DFT results

orthorhombic KBiMn2O6 (Ima2, orthorhombic) was studied in DFT-PBE, where its maximum on-site magnetic moment equals 2.09 μ_B, its volume magnetization μ_0M equals 0.00 T, its spin polarization ratio at the Fermi energy (absolute value) equals 0.0 % and its energy of the lowest non-ferromagnetic order relative to the ferromagnetic state equals -24 meV per magnetic atom.